crystal	symmetry	functional	result
GaSc$_2$SbSeTe$_5$	Pm	GGA-PBE	mean interatomic distance between antimony and its 6 nearest neighbouring atoms 3.058 Å; mean interatomic distance between scandium and its 6 nearest neighbouring atoms 2.900 Å
Ge$_2$Sb$_2$Te$_5$ (GST225)	Cm	GGA-PBEsol	mean interatomic distance between antimony and its 6 nearest neighbouring atoms 3.030 Å
In$_6$As$_2$Sb$_3$P	Cm	GGA-PBE	mean interatomic distance between antimony and its 6 nearest neighbouring atoms 3.069 Å; mean interatomic distance between phosphorus and its 6 nearest neighbouring atoms 2.898 Å
Ni8As6BiSb	Fmm2	GGA-PBE	mean interatomic distance between antimony and its 6 nearest neighbouring atoms 2.552 Å